First-principles data

| compound | symmetry | theory | result |
|---|---|---|---|
| IrO₉P₃ | Cc | r²SCAN | elastic modulus c11 125 GPa; elastic modulus c12 52.8 GPa; elastic modulus c13 35.4 GPa; elastic modulus c22 118 GPa; elastic modulus c23 48.4 GPa; elastic modulus c33 87.1 GPa |
| Ti2Cr3Si | P63/mmc | r²SCAN | elastic modulus c11 282 GPa; elastic modulus c12 166 GPa; elastic modulus c13 132 GPa; elastic modulus c33 378 GPa; elastic modulus c44 78.7 GPa |
| La₄Pt₃Si | Pmm2 | r²SCAN | elastic modulus c11 121 GPa; elastic modulus c12 74.5 GPa; elastic modulus c13 63.9 GPa; elastic modulus c22 108 GPa; elastic modulus c23 72.0 GPa; elastic modulus c33 96.8 GPa |
| Ag6AuGa | P4/mmm | r²SCAN | elastic modulus c11 148 GPa; elastic modulus c12 73.5 GPa; elastic modulus c13 98.9 GPa; elastic modulus c33 124 GPa; elastic modulus c44 41.6 GPa; elastic modulus c66 15.8 GPa |
| BiCuLa₂Se₅ | Cmc2₁ | r2SCAN+rVV10 | elastic modulus c11 124 GPa; elastic modulus c12 43.6 GPa; elastic modulus c13 53.3 GPa; elastic modulus c22 127 GPa; elastic modulus c23 40.7 GPa; elastic modulus c33 108 GPa |
| C₁₂H₈Cl₂N₂ | P2₁/c | r2SCAN+rVV10 | elastic modulus c44 7.4 GPa; elastic modulus c55 8.4 GPa; elastic modulus c66 1.1 GPa; elastic modulus c15 -6.3 GPa; elastic modulus c25 2.2 GPa; elastic modulus c35 1.4 GPa |
| C₂H₆ClCuN₇ | P2₁/c | r2SCAN+rVV10 | elastic modulus c44 8.7 GPa; elastic modulus c55 6.3 GPa; elastic modulus c66 8.3 GPa; elastic modulus c15 -0.2 GPa; elastic modulus c25 0.2 GPa; elastic modulus c35 6.1 GPa |
| CaGePd₂Si | I4mm | r²SCAN | elastic modulus c11 160 GPa; elastic modulus c12 58.6 GPa; elastic modulus c13 88.6 GPa; elastic modulus c33 167 GPa; elastic modulus c44 46.9 GPa; elastic modulus c66 27.1 GPa |